- NH3* → NH2* + H* on Mo(110) precovered with 5.3 Cl/nm², surface cell area 1.12 nm²: harmonic transition-state theory on r2SCAN+rVV10//rev-vdW-DF2 (remark: the same calculation in rev-vdW-DF2 missed its lab check on clean surfaces' barriers; the layer rearranges into a higher form than its reference, and a lower one may exist; any barrier to entering the layer is left out) log10 of the reactive sticking coefficient at 300 °C, neglecting site blocking by the layer -2.5
- dissociation of adsorbed BH3 to adsorbed BH2 and H on Ru(0001) with 2.5 preadsorbed acetylacetonate ligands per nm², 1.59 nm² cell, acac: acetylacetonate: harmonic transition-state theory on RPBE//rev-vdW-DF2 (remark: any barrier to entering the layer is left out) log10 of the reactive sticking coefficient at 300 °C, neglecting site blocking by the layer 0.0
- N2H4* → NH2NH* + H* on Rh(111) precovered with 4.0 Cl/nm², surface cell area 1.01 nm²: harmonic transition-state theory on r2SCAN+rVV10//rev-vdW-DF2 (remark: the same calculation in rev-vdW-DF2 missed its lab check on clean surfaces' barriers; any barrier to entering the layer is left out; the slab's lower magnetic state isn't used) log10 of the reactive sticking coefficient at 300 °C, neglecting site blocking by the layer 0.0